Simulation summary

FeRh2Pd in R-3m by r2SCAN => Fe 3d partial density of states at the Fermi level per eV per Fe atom 0.69, Rh 4d partial density of states at the Fermi level per eV per Rh atom 1.41, Pd 4d partial density of states at the Fermi level per eV per Pd atom 1.38
HfZrTiNi4As4 in No. 6 by r2SCAN => plasma energy 1.12 eV, √⟨v_F²⟩ 1.89 ×10⁵ m/s, figure of merit ρ0λ 84.3 ×10⁻¹⁶ Ω m², minimum plasma energy ħω_p 0.89 eV, largest intraband plasma frequency 1.24 eV, ρλ product along the best axis 72.1 ×10⁻¹⁶ Ω m²
La2ScZrO in P4/mmm by r2SCAN => reflectance at 450 nm 58 %, reflectance at 550 nm 56 %, reflectance at 633 nm 61 %, reflectance at 650 nm 62 %
YCoGa in No. 12 by r2SCAN => Ga 4p orbital occupancy per atom 2.4, centre of gravity of the occupied Ga 4p states with respect to the Fermi energy -2.53 eV
Ac2CuO4 in No. 139 by r2SCAN shifted to the HSE06 gap => refractive index extrapolated to infinite wavelength 2.30, clamped-ion dielectric permittivity ε(∞) 5.30, index of refraction n for 589 nm light 2.69, Δn (long-wavelength limit) 0.447, birefringence at a wavelength of 589 nm 0.703, photon energy at which the direct absorption coefficient reaches 1 μm⁻¹ 2.15 eV
germanium selenide (GeSe) in No. 166 by r2SCAN + SOC => spin splitting of the valence band 0.00 meV, k-linear spin-splitting coefficient of the valence band 0.00 eV Å, spin-splitting energy ΔE (CB) 0.00 meV, coefficient α of the linear-in-k spin splitting in the conduction band 0.00 eV Å
Zr2CoCu in No. 38 by r2SCAN => maximum spin moment within an atomic sphere 1.12 μB
Ca2TeO5 in No. 15 by r2SCAN => Te 5s orbital occupancy per atom 0.7, band center ε_5s − E_VBM of occupied Te states -9.34 eV, Te 5p orbital occupancy per atom 1.2, band center ε_5p − E_VBM of occupied Te states -5.26 eV, O 2p orbital occupancy per atom 5.2, band center ε_2p − E_VBM of occupied O states -2.26 eV
CaRuRhB2 in No. 119 by r2SCAN => mean atoms-in-molecules (AIM) charge on Ca 1.45 e, mean atoms-in-molecules (AIM) charge on Ru -0.44 e, mean atoms-in-molecules (AIM) charge on Rh -0.58 e, mean atoms-in-molecules (AIM) charge on B -0.22 e
Rb2CrNpS4 in No. 10 by r2SCAN+rVV10 => nearest-neighbour Cr–S distance 2.53 Å, nearest-neighbour Np–S distance 2.75 Å, nearest-neighbour Rb–S distance 3.20 Å
Ag4SeF2 in No. 43 by r2SCAN => nearest-neighbour Ag–F distance 2.31 Å, nearest-neighbour Ag–Se distance 2.60 Å
Pd3AuP8 in No. 148 by r2SCAN => wavelength of the dip in R(λ) 620 nm, dip reflectance 51 %
La2AgSi3 in Imm2 by r2SCAN => Si 3p orbital occupancy per atom 2.9, centre of gravity of the occupied Si 3p states with respect to the Fermi energy -3.06 eV
C7H11NO8Sr in No. 2 by r2SCAN+rVV10 => effective mass of electrons at an angle of 16° to [110] 9.9 mₑ, effective mass of electrons at an angle of 5° to [1−10] 21 mₑ
Sr3IrCu in Pmmn by r2SCAN => ε2^inter(0.5 eV) 49, ε2^inter(0.75 eV) 30, ε2^inter(1 eV) 22, ε2^inter(1.25 eV) 14, ε2^inter(1.5 eV) 12, ε2^inter(2 eV) 13
Fe3Pt2 in Fdd2 by r2SCAN => Fe 3d partial density of states at the Fermi level per eV per Fe atom 0.45, Pt 5d partial density of states at the Fermi level per eV per Pt atom 0.20
SmPd2As2 in I4/mmm by r2SCAN => plasma energy 4.25 eV, √⟨v_F²⟩ 6.75 ×10⁵ m/s, figure of merit ρ0λ 19.0 ×10⁻¹⁶ Ω m², minimum plasma energy ħω_p 4.02 eV, largest intraband plasma frequency 4.68 eV, ρλ product along the best axis 15.4 ×10⁻¹⁶ Ω m²
Y6ScZn2 in No. 12 by r2SCAN => average Bader volume per Y atom 27.0 Å³, average Bader volume per Sc atom 16.8 Å³, average Bader volume per Zn atom 32.5 Å³
VMoNiIr in Pmmm by r2SCAN => Ir 5d orbital occupancy per atom 7.9, centre of gravity of the occupied Ir 5d states with respect to the Fermi energy -3.71 eV
RhCuGa6 in Cmmm by r2SCAN => ε2^inter(3 eV) 15, ε2^inter(5 eV) 6.2
YNi4Ge2 in No. 136 by r2SCAN => E_f -0.5 eV/atom
K2Ca2BiSb in No. 99 by HSE06 => theoretical Eg^dir 1.95 eV, theoretical Eg (with SOC) 1.50 eV, theoretical smallest direct gap including spin–orbit coupling (SOC) 1.50 eV
tin monosulfide (SnS) in No. 83 by r2SCAN+rVV10 => hole eff. mass (ab plane) 2.5 mₑ, hole mass parallel to the c-axis 1.6 mₑ; vs expt.: SnS (orthorhombic, Pnma): hole mass 0.2 m_e (single crystal, in the basal plane, infrared free-carrier reflection), hole mass 0.95 m_e (density-of-states)
BaY(BO3)2 in No. 15 by r2SCAN => magnetization 0.087 T, spin polarization of the density of states at the Fermi level -99 %
MoNi6Zn in P4/mmm by r2SCAN => bulk modulus B0 222 GPa
Fr2ZnGe in No. 63 by r2SCAN => me* 0.16 mₑ
Na2YScTe4 in P2/m by r2SCAN+rVV10 => principal EFG component Vzz at the Y site -0.50 ×10²¹ V/m², asymmetry parameter of the electric field gradient at Y 0.28, principal EFG component Vzz at the Sc site -0.35 ×10²¹ V/m², asymmetry parameter of the electric field gradient at Sc 0.63, unsigned quadrupole coupling constant (QCC) of Sc 1.87 MHz, max. NQR freq. (Sc) 0.385 MHz
ordered ScMg1.5Zn0.5Au in No. 115 by r2SCAN => plasma energy 4.17 eV, √⟨v_F²⟩ 5.07 ×10⁵ m/s, figure of merit ρ0λ 15.8 ×10⁻¹⁶ Ω m², minimum plasma energy ħω_p 3.77 eV, largest intraband plasma frequency 4.36 eV, ρλ product along the best axis 14.4 ×10⁻¹⁶ Ω m²
Li14MgSi4 in No. 122 by r2SCAN => cell volume per atom 16 Å3/atom
Ta6Nb5Sb in No. 71, 121Sb Mössbauer spectrum by r2SCAN => Sb IS vs. InSb 2.83 mm/s, Sb quadrupole interaction eQV_zz -0.54 mm/s, principal EFG component Vzz at the Sb site 1.24 ×10²¹ V/m², asymmetry parameter of the electric field gradient at Sb 0.26
C24H19NO5S in No. 1 by r2SCAN+rVV10 => mean atoms-in-molecules (AIM) charge on C 0.13 e, mean atoms-in-molecules (AIM) charge on H 0.08 e, mean atoms-in-molecules (AIM) charge on O -0.96 e, mean atoms-in-molecules (AIM) charge on N -0.10 e, mean atoms-in-molecules (AIM) charge on S 0.34 e
Mg2(O2)F5 in No. 65 by r2SCAN => hole mass parallel to the c-axis 4.3 mₑ